LaO (lanthanum monoxide) (Cm, no. 8) was studied in r²SCAN+rVV10, where its theoretical band-gap energy equals 0.00 eV. Measurements on LaO (NaCl type, Fm-3m) find a band gap of 0 eV (metallic, no gap).